| Formula | Space group | System | Method | Result |
|---|---|---|---|---|
| tetragonal Cs2AgAsCl6 | P4/mmm | - | PET-MAD-S 1.6 (machine-learned potential) | lowest ω_opt(Γ) (< 0 if imaginary) -149.3 cm⁻¹ |
| tetragonal GeSe2 | I-42d | under uniaxial strain of +1.5% in the [001] direction | PET-OMat-S (machine-learned potential) | lowest ω_opt(Γ) (< 0 if imaginary) 46.73 cm⁻¹ |
| rhombohedral LaBiAl2O6 | R32 | - | DFT (PBEsol) | lowest ω_opt(Γ) (< 0 if imaginary) -59.06 cm⁻¹ |
| trigonal InGa3Se4 | P3m1 | biaxial ε_∥ = -1.5%, (0001) plane | SevenNet-l3i5+D3(BJ) (machine-learned potential) | lowest ω_opt(Γ) (< 0 if imaginary) 18.02 cm⁻¹ |
| orthorhombic MgZn3O4 | Pmm2 | - | BLYP | lowest ω_opt(Γ) (< 0 if imaginary) 99.58 cm⁻¹ |
| monoclinic Sb5AlP6 | Pm | - | PET-OMat-S (machine-learned potential) | lowest ω_opt(Γ) (< 0 if imaginary) 49.25 cm⁻¹ |
| trigonal HgZnSeTe | P3m1 | biaxial ε_∥ = -1.5%, (11-20) plane | DFT (PBEsol) | lowest ω_opt(Γ) (< 0 if imaginary) 27.13 cm⁻¹ |
| rhombohedral K2ClBr | R-3m | biaxial ε_∥ = +0.75%, (0001) plane | PET-OMat-S (machine-learned potential) | lowest ω_opt(Γ) (< 0 if imaginary) 76.86 cm⁻¹ |
| hexagonal WS2 | P6_3/mmc | under uniaxial strain of +3% in the [1-100] direction | PET-OMat-S+D3(BJ) (machine-learned potential) | lowest ω_opt(Γ) (< 0 if imaginary) 21.59 cm⁻¹ |
| hexagonal WMoS4 | P-6m2 | under uniaxial strain of +1.5% in the [0001] direction | PET-OMAD-S+D3(BJ) (machine-learned potential) | lowest ω_opt(Γ) (< 0 if imaginary) 34.13 cm⁻¹ |
| rock-salt HfC | Fm-3m | under uniaxial strain of -2% in the [001] direction | DFT (PBE) | lowest ω_opt(Γ) (< 0 if imaginary) 418.6 cm⁻¹ |
| rhombohedral SnGeSi6 | R3m | biaxial ε_∥ = +1.2%, (0001) plane | GFN1-xTB (tight binding) | lowest ω_opt(Γ) (< 0 if imaginary) 64.73 cm⁻¹ |
| tetragonal Th3Ge2 | P4/mbm | biaxial ε_∥ = -1.5%, (001) plane | DFT (PBEsol) | lowest ω_opt(Γ) (< 0 if imaginary) 61.23 cm⁻¹ |
| monoclinic FeCoW2O8 | P2 | - | MACE-MPA-0 (machine-learned potential) | lowest ω_opt(Γ) (< 0 if imaginary) 87.67 cm⁻¹ |
| monoclinic HfPt3Si4 | Pm | - | PET-OMAD-S (machine-learned potential) | lowest ω_opt(Γ) (< 0 if imaginary) 52.86 cm⁻¹ |
| tetragonal MnFeCo | I4mm | - | MACE-MPA-0 (machine-learned potential) | lowest ω_opt(Γ) (< 0 if imaginary) 129.5 cm⁻¹ |
| tetragonal LuTi2S4I | P4/mmm | - | SevenNet-l3i5 (machine-learned potential) | lowest ω_opt(Γ) (< 0 if imaginary) 26.62 cm⁻¹ |
| Mg6TeSO12 | R-3 | - | DFT (PBEsol) | lowest ω_opt(Γ) (< 0 if imaginary) 156.3 cm⁻¹; ⟨ε_∞⟩ 3.283; orientationally averaged refractive index in the long-wavelength limit 1.812; double refraction (n_e − n_o) 0.005 |
| tetragonal LaC2 | I4/mmm | - | PW91 | lowest ω_opt(Γ) (< 0 if imaginary) 273.2 cm⁻¹ |
| trigonal Sn2GeSiO8 | P3m1 | - | rigid-ion Morse (force field) | lowest ω_opt(Γ) (< 0 if imaginary) -186.3 cm⁻¹ |
| tetragonal In2Al5 | I4/mmm | - | SevenNet-l3i5 (machine-learned potential) | lowest ω_opt(Γ) (< 0 if imaginary) -34.93 cm⁻¹ |
| MoSeTe | P-6m2 | -1.5% biaxial strain in the (0001) plane | r2SCAN+D3(BJ) | lowest ω_opt(Γ) (< 0 if imaginary) 25.71 cm⁻¹ |
| LiDy4ReCd2 | R-3m | - | SevenNet-l3i5 (machine-learned potential) | lowest ω_opt(Γ) (< 0 if imaginary) 22.43 cm⁻¹ |
| orthorhombic BP2N | Pmm2 | - | DFT (PBE) | lowest ω_opt(Γ) (< 0 if imaginary) 137.1 cm⁻¹ |
| tetragonal ZrHfO4 | P-4m2 | - | DFT (PBE) | lowest ω_opt(Γ) (< 0 if imaginary) 54.33 cm⁻¹ |
| monoclinic AgCuAl | C2/m | - | DFT (PBEsol) | lowest ω_opt(Γ) (< 0 if imaginary) 76.72 cm⁻¹ |
| monoclinic Pt2Co2SiGe3 | Pm | - | PET-OMat-S (machine-learned potential) | lowest ω_opt(Γ) (< 0 if imaginary) 75.28 cm⁻¹ |
| tetragonal NaAgSe | P4/nmm | - | revPBE | lowest ω_opt(Γ) (< 0 if imaginary) 62.14 cm⁻¹ |
| tetragonal TiHfCN | P4/mmm | +1.6% strain along [001], no Poisson relaxation | DFT (PBEsol) | lowest ω_opt(Γ) (< 0 if imaginary) 218.2 cm⁻¹ |
| YSc2Al2N5 | I4mm | - | PET-MAD-S 1.6 (machine-learned potential) | lowest ω_opt(Γ) (< 0 if imaginary) -183.6 cm⁻¹ |
| rhombohedral GaBAs2 | R3m | - | DFT (PBE) | lowest ω_opt(Γ) (< 0 if imaginary) 84.48 cm⁻¹ |
| TaAl3 | Pm-3m | on the lattice of TaIr3 | SevenNet-0 (machine-learned potential) | lowest ω_opt(Γ) (< 0 if imaginary) 173.8 cm⁻¹ |